Simulation summary

r2SCAN predicts that RbB4CN3 [Pccn] has a mass per unit volume of 2.35 g/cc, an energy relative to the most stable decomposition products of -6 meV/atom and a cohesive energy per atom of 6.28 eV per atom. r2SCAN gives the gallium zirconium selenide GaZrSe [P4/nmm] a net magnetization of 0.0 μ_B/atom. r²SCAN+U gives the indium vanadium oxide InV3O8 [P1] a computed smallest direct gap of 1.10 eV and a computed SOC-corrected band gap of 1.02 eV. HSE06 predicts that the calcium beryllium vanadium oxide Ca3BeV12O32 [Cm] has a formation energy of -2.6 eV per atom. r2SCAN gives the molybdenum osmium boride MoOsB4 [P-6m2] a mass per unit volume of 9.90 g/cc, an energy relative to the most stable decomposition products of 71 meV/atom, a cohesive energy per atom of 6.73 eV per atom and a total DOS at the Fermi energy of 0.28 per eV per atom. r2SCAN predicts that Sc2YCaSiAs [P4/nmm] has a B0 of 68 GPa. r²SCAN+rVV10 gives CdCu2GeSe2S2 [C2] a mass per unit volume of 5.26 g/cc, an energy relative to the most stable decomposition products of 11 meV/atom and a cohesive energy per atom of 3.61 eV per atom. r²SCAN+U predicts that V6Hf2Co2TlNa5O24 [C2/c] has an overpotential for the oxygen evolution reaction (OER) of 0.57 V, a free energy change from *OH to *O of 1.80 eV and an OH adsorption free energy of 1.30 eV. r²SCAN+rVV10 gives K5In(CN2)3 [P1] a mass per unit volume of 2.66 g/cc, an energy relative to the most stable decomposition products of 48 meV/atom and a cohesive energy per atom of 4.45 eV per atom. r2SCAN gives the sodium niobium fluoride Na2NbF6 [P-31m] a mass per unit volume of 3.48 g/cc, an energy relative to the most stable decomposition products of 18 meV/atom and a cohesive energy per atom of 4.74 eV per atom. r2SCAN predicts that Hf4AsN4Te (100) [Pmma] has a surface energy σ of 0.8 J/m². r2SCAN gives a neutral vacancy on the copper sublattice in intermetallic Pd2CuAl3 [P-3m1] a total magnetic moment change ΔM upon vacancy formation of 0.00 μ_B. r2SCAN predicts that intermetallic TaPd3Au4 [P4mm] has a computed E_gap of 0.0 eV. revTPSS gives intermetallic RuOs3 [P6_3/mmc] a mass per unit volume of 20.29 g/cc and a total DOS at the Fermi energy of 0.62 per eV per atom. r2SCAN gives the rubidium scandium hafnium nitride RbSc2Hf2N5 [R-3m] a mass per unit volume of 7.59 g/cc, an energy relative to the most stable decomposition products of 1 meV/atom and a cohesive energy per atom of 6.35 eV per atom. r2SCAN predicts that magnesium sulfide (001) [Cm] (remark: may be polar) has a surface energy σ of 0.6 J/m².